Calculated properties

With r2SCAN, we obtain for NaY2FeO6 (R-3) an electron effective mass of 1.91 electron masses.
With PBE, we obtain for BaPbTi2O6 (Amm2) an electron effective mass of 0.86 electron masses.
With PBE+D3, we obtain for BiSb3Se4Te2 (Pm, No. 6) (ε_biax = +3% in the (001) plane) (remark: doubtful: the gap is so narrow that the bands may be inverted) an electron effective mass of 0.12 electron masses.
Calculations on SnMgS2 (P-6m2) with LDA yield an electron effective mass of 0.23 electron masses.
With MS2, we obtain for GaBN2 (R3m, No. 160) (under an applied pressure of 20 GPa) an electron effective mass of 0.43 electron masses.
With optB88-vdW, we obtain for LaYAl2O6 (P4/mmm, No. 123) an electron effective mass of 0.55 electron masses.
With AM05, we obtain for Sn3SiO8 (Pmmm, No. 47) (ε_biax = -2% in the (010) plane) an electron effective mass of 0.21 electron masses.
With RPBE, we obtain for h-WO3 (P6/mmm, No. 191) (uniaxially strained by +3% along [1-100]) an electron effective mass of 0.25 electron masses. Measurements on unstrained WO3 (P21/c) find an electron mass of 0.9 m_e (298 K, approximate value).
With PBEsol, we obtain for Sn4S5Se3 (Cm, No. 8) an electron effective mass of 0.34 electron masses.
With PBEsol, we obtain for LaY2ScO6 (P3m1) an electron effective mass of 1.32 electron masses.
With r2SCAN, we obtain for Ag2TaNbO6 (R3) (+1.6% biaxial strain in the (11-20) plane) an electron effective mass of 0.70 electron masses.
Calculations on ScInN2 (Cmmm, No. 65) with r2SCAN yield an electron effective mass of 0.20 electron masses.
Calculations on Na3NbS4 (I-43m, No. 217) with revTPSS yield an electron effective mass of 1.14 electron masses.
Calculations on Al2PSb (R3m, No. 160) (under an applied pressure of 4 GPa) with r2SCAN yield an electron effective mass of 0.33 electron masses.
Calculations on WMoO6 (Pmm2, No. 25) with PBE (remark: doubtful: the gap is so narrow that the bands may be inverted) yield an electron effective mass of 0.23 electron masses.
Calculations on Y2Sc3Ga2N7 (Imm2, No. 44) with PBE (remark: doubtful) yield an electron effective mass of 0.29 electron masses.
Calculations on PbMg5S3Se3 (Cm, No. 8) (under an applied pressure of 8 GPa) with PBEsol yield an electron effective mass of 1.00 electron masses.
Calculations on alpha-Ge3N4 (ε_biax = -2% in the (10-10) plane) with PBEsol yield an electron effective mass of 0.27 electron masses.
With PBE+D3(BJ), we obtain for W4SSe7 (Pm) (+0.5% biaxial strain in the (001) plane) (remark: doubtful) an electron effective mass of 0.47 electron masses.
With optB86b-vdW, we obtain for Sc3BN4 (Pm, No. 6) (under an applied pressure of 3 GPa) an electron effective mass of 0.87 electron masses.
With PBE+D3(BJ), we obtain for PbSnP2 (R3m) an electron effective mass of 0.39 electron masses.
Calculations on ScGa2AlO6 (Cm) with PBE yield an electron effective mass of 0.34 electron masses.
With PBEsol+SOC, we obtain for Ga5AlP4As2 (Cm, No. 8) (remark: doubtful) an electron effective mass of 0.33 electron masses.
With PBE, we obtain for KAlHf2S5O (Amm2, No. 38) (remark: doubtful) an electron effective mass of 0.61 electron masses.